DFT results

Within r2SCAN+rVV10, Mo replacing Si near the interface of amorphous SiO2 on a single MoS2 layer (layer: amorphous SiO2, distance from interface 2: 6.9 Å, bonded atoms: 4 O) (remark: one site in one model; shallow levels aren't counted) is found to have a stable charge with the Fermi level at the VBM of monolayer MoS2 of 1 e and a stable charge with the Fermi level at the CBM of monolayer MoS2 of 0.00 e.